| compound | case | method | remark | maximum harmonic wavenumber ν̃_max of the defect atoms, host held fixed [cm^-1] | net charge on that N (Bader partitioning) [e] |
|---|---|---|---|---|---|
| N on O's site in amorphous InGaZnO4 (cooled at 270 K/ps) | charge -1, as a nitride ion, with N bonded to Ga at 1.87 Å, Zn at 1.91 Å, Zn at 1.95 Å, In at 2.14 Å | r²SCAN | a learned potential made the glass | 679 | -1.52 |